{"compound": "amorphous InGaZnO4", "system": "O atom (bonded to 1 In, 2 Ga and 1 Zn; 2.72 Å from the defect) at an O vacancy holding one H (charge +1; as H on metal; the missing O was bonded to 2 Ga and 1 Zn; nearest metals Zn at 2.2 Å, Ga at 2.2 Å, Ga at 2.4 Å, Zn at 2.8 Å and Ga at 3.2 Å)", "method": "LAK on r²SCAN geometries", "remark": "such values missed their lab check; a learned potential made the glass", "¹⁷O C_Q [MHz]": 2.89}
{"compound": "a-In–Ga–Zn–O with cation ratio In:Ga:Zn = 4:1:1", "system": "O atom (bonded to 2 In, 1 Ga and 1 Zn; 3.25 Å from the defect) at interstitial H (charge +1; as a hydroxyl; nearest metals Ga at 2.4 Å, In at 2.6 Å, In at 2.6 Å, In at 2.9 Å and Ga at 3.2 Å)", "method": "LAK on r²SCAN geometries", "remark": "such values missed their lab check; a learned potential made the glass", "¹⁷O C_Q [MHz]": -1.97}
{"compound": "In2O3 in the amorphous state", "system": "O atom (bonded to 4 In; 3.00 Å from the defect) at interstitial H (charge -1; as H on metal; nearest metals In at 1.7 Å, In at 2.0 Å, In at 3.0 Å, In at 3.1 Å and In at 3.1 Å)", "method": "DFT (r2SCAN)", "remark": "such values missed their lab check; a learned potential made the glass; usually not the lowest form at this charge; includes a lasting rearrangement of the glass", "¹⁷O C_Q [MHz]": -4.09, "quadrupolar asymmetry": 0.69}
{"compound": "a-In–Ga–Zn–O with cation ratio In:Ga:Zn = 5:1:3", "system": "O atom (neighbours In at 2.06 Å (which has 6 O), In at 2.08 Å (5 O), In at 2.09 Å (5 O), In at 2.46 Å (6 O); 3.97 Å from the defect) at interstitial H (charge -1; as H on metal; nearest metals In at 1.8 Å, In at 2.1 Å, Zn at 2.3 Å, In at 3.2 Å and In at 3.3 Å)", "method": "LAK on r²SCAN geometries", "remark": "such values missed their lab check; a learned potential made the glass; usually not the lowest form at this charge; includes a lasting rearrangement of the glass", "¹⁷O C_Q [MHz]": 3.26, "quadrupolar asymmetry": 0.31}
{"compound": "amorphous In-Ga-Zn oxide (In:Ga:Zn = 1:1:2)", "system": "O atom (bonded to 1 In, 1 Ga and 1 Zn at 1.88 to 2.15 Å), defect-free, quenched sample 3", "method": "DFT (r2SCAN)", "remark": "such values missed their lab check; a learned potential made the glass", "¹⁷O C_Q [MHz]": 3.90, "quadrupolar asymmetry": 0.05}
{"compound": "amorphous In-Ga oxide (In:Ga = 3:1)", "system": "O atom (bonded to 3 In; to 4 In without the defect; 3.36 Å from the defect) at an O vacancy holding one H (charge +1; as H on metal; the missing O was bonded to 2 In and 1 Ga; nearest metals Ga at 1.8 Å, In at 2.6 Å, In at 2.6 Å, Ga at 2.9 Å and In at 3.6 Å)", "method": "LAK on r²SCAN geometries", "remark": "such values missed their lab check; a learned potential made the glass; the sign means little, as η is near 1", "¹⁷O C_Q [MHz]": -3.11}
{"compound": "a-In–Ga–Zn–O with cation ratio In:Ga:Zn = 1:3:2", "system": "O atom (bonded to 1 Ga and 3 Zn; to 1 Ga and 2 Zn without the defect; 3.77 Å from the defect) at an O vacancy (charge 0; the missing O was bonded to 1 Ga and 3 Zn; nearest metals Zn at 1.4 Å, Ga at 1.6 Å, Zn at 2.0 Å, Zn at 2.0 Å and Ga at 3.1 Å)", "method": "LAK on r²SCAN geometries", "remark": "such values missed their lab check; a learned potential made the glass", "¹⁷O C_Q [MHz]": -3.79}
{"compound": "amorphous gallium-zinc oxide (2:1 Ga:Zn)", "system": "O atom (bonded to 2 Ga and 1 Zn; 3.49 Å from the defect) at interstitial H (charge -1; as a hydroxyl; nearest metals Zn at 2.6 Å, Zn at 2.6 Å, Zn at 2.6 Å, Zn at 2.7 Å and Zn at 2.7 Å)", "method": "HSE06 on r²SCAN geometries", "remark": "such values missed their lab check; a learned potential made the glass; metals trap two of the electrons, and in HSE06 such forms are almost never as stable as charge +1; includes a lasting rearrangement of the glass; the sign means little, as η is near 1", "¹⁷O C_Q [MHz]": 4.62}
{"compound": "a-In–Ga–Zn–O with cation ratio In:Ga:Zn = 3:1:2", "system": "O atom (bonded to 3 In and 1 Zn at 1.98 to 2.28 Å), defect-free, quenched sample 6", "method": "HSE06 on r²SCAN geometries", "remark": "such values missed their lab check; a learned potential made the glass", "¹⁷O C_Q [MHz]": 2.41}
{"compound": "amorphous In-Ga-Zn oxide (In:Ga:Zn = 4:2:3)", "system": "O atom (bonded to 3 In and 1 Zn; 3.79 Å from the defect) at an O vacancy (charge +2; the missing O was bonded to 1 In, 1 Ga and 1 Zn; nearest metals Zn at 2.1 Å, Ga at 2.4 Å, In at 2.5 Å, In at 3.0 Å and Zn at 3.0 Å)", "method": "DFT (r2SCAN)", "remark": "such values missed their lab check; a learned potential made the glass", "¹⁷O C_Q [MHz]": 3.94, "quadrupolar asymmetry": 0.23}
{"compound": "Ga2O3 in the amorphous state", "system": "O atom (bonded to 3 Ga; 3.23 Å from the defect) at interstitial H (charge +1; as a hydroxyl; nearest metals Ga at 2.2 Å, Ga at 2.3 Å, Ga at 2.6 Å, Ga at 2.9 Å and Ga at 2.9 Å)", "method": "DFT (r2SCAN)", "remark": "such values missed their lab check; a learned potential made the glass; includes a lasting rearrangement of the glass", "¹⁷O C_Q [MHz]": 6.21, "quadrupolar asymmetry": 0.12}
{"compound": "a-In–Ga–Zn–O with cation ratio In:Ga:Zn = 2:1:1", "system": "O atom (bonded to 2 In and 1 Zn; 3.85 Å from the defect) at an O vacancy holding two H (charge +2; as one H on metal and a hydroxyl; the missing O was bonded to 2 In and 2 Zn; nearest metals Zn at 1.9 Å, In at 2.2 Å, In at 2.2 Å, Zn at 2.6 Å and Zn at 3.5 Å)", "method": "LAK on r²SCAN geometries", "remark": "such values missed their lab check; a learned potential made the glass", "¹⁷O C_Q [MHz]": 5.41}
{"compound": "a-In–Ga–Zn–O with cation ratio In:Ga:Zn = 2:1:2", "system": "O atom (bonded to 3 In and 1 Zn; 3.23 Å from the defect) at an O vacancy (charge 0; the missing O was bonded to 1 In and 3 Zn; nearest metals Zn at 1.5 Å, Zn at 1.6 Å, In at 2.0 Å, Zn at 3.1 Å and Ga at 3.6 Å)", "method": "LAK on r²SCAN geometries", "remark": "such values missed their lab check; a learned potential made the glass", "¹⁷O C_Q [MHz]": -1.63}
{"compound": "a-In–Ga–Zn–O with cation ratio In:Ga:Zn = 1:2:1", "system": "O atom (bonded to 2 In and 2 Ga; to 1 In and 2 Ga without the defect; 3.10 Å from the defect) at an O vacancy holding one H (charge +1; as H on metal; the missing O was bonded to 1 In and 2 Ga; nearest metals Ga at 1.9 Å, In at 2.0 Å, Ga at 2.9 Å, In at 3.1 Å and Zn at 3.3 Å)", "method": "LAK on r²SCAN geometries", "remark": "such values missed their lab check; a learned potential made the glass; includes a lasting rearrangement of the glass", "¹⁷O C_Q [MHz]": 2.85}
{"compound": "amorphous indium-zinc oxide (1:5 In:Zn)", "system": "O atom (bonded to 1 In and 3 Zn; 3.64 Å from the defect) at an O vacancy holding one H (charge +1; as H on metal; the missing O was bonded to 3 In; nearest metals In at 2.1 Å, In at 2.2 Å, In at 2.9 Å, In at 3.5 Å and Zn at 3.6 Å)", "method": "LAK on r²SCAN geometries", "remark": "such values missed their lab check; a learned potential made the glass", "¹⁷O C_Q [MHz]": 2.82}
{"compound": "a-In–Ga–Zn–O with cation ratio In:Ga:Zn = 10:1:1", "system": "O atom (bonded to 2 In and 2 Ga; 3.54 Å from the defect) at interstitial H (charge -1; as a hydroxyl; nearest metals In at 2.6 Å, In at 2.7 Å, In at 2.7 Å, In at 2.8 Å and In at 2.9 Å)", "method": "HSE06 on r²SCAN geometries", "remark": "such values missed their lab check; a learned potential made the glass; it may ionize in a larger cell; metals trap two of the electrons, and in HSE06 such forms are almost never as stable as charge +1", "¹⁷O C_Q [MHz]": 1.77}
{"compound": "amorphous gallium-zinc oxide (1:2 Ga:Zn)", "system": "O atom (bonded to 4 Zn; 3.61 Å from the defect) at interstitial H (charge -1; as a hydroxyl; nearest metals Zn at 2.5 Å, Zn at 2.7 Å, Zn at 2.8 Å, Ga at 2.9 Å and Ga at 3.0 Å)", "method": "HSE06 on r²SCAN geometries", "remark": "such values missed their lab check; a learned potential made the glass; it may ionize in a larger cell; metals trap two of the electrons, and in HSE06 such forms are almost never as stable as charge +1", "¹⁷O C_Q [MHz]": 1.69}
{"compound": "amorphous indium-zinc oxide (2:1 In:Zn)", "system": "O atom (bonded to 3 In and 1 Zn; 3.14 Å from the defect) at interstitial H (charge -1; as a hydroxyl; nearest metals In at 2.6 Å, Zn at 2.7 Å, In at 2.7 Å, In at 2.7 Å and Zn at 2.8 Å)", "method": "LAK on r²SCAN geometries", "remark": "such values missed their lab check; a learned potential made the glass; it may ionize in a larger cell; metals trap two of the electrons, and in HSE06 such forms are almost never as stable as charge +1", "¹⁷O C_Q [MHz]": -1.63}
{"compound": "amorphous gallium-zinc oxide (1:1 Ga:Zn)", "system": "O atom (bonded to 2 Ga and 1 Zn; 3.14 Å from the defect) at an O vacancy (charge +2; the missing O was bonded to 2 Ga and 2 Zn; nearest metals Ga at 2.5 Å, Zn at 2.6 Å, Zn at 3.0 Å, Ga at 3.1 Å and Zn at 3.1 Å)", "method": "HSE06 on r²SCAN geometries", "remark": "such values missed their lab check; a learned potential made the glass", "¹⁷O C_Q [MHz]": 5.01}
{"compound": "amorphous indium-zinc oxide (1:3 In:Zn)", "system": "O atom (bonded to 2 In and 2 Zn; 2.99 Å from the defect) at interstitial H (charge -1; as H on metal; nearest metals Zn at 1.7 Å, Zn at 1.7 Å, Zn at 2.6 Å, Zn at 2.6 Å and Zn at 2.7 Å)", "method": "LAK on r²SCAN geometries", "remark": "such values missed their lab check; a learned potential made the glass; usually not the lowest form at this charge", "¹⁷O C_Q [MHz]": -2.72}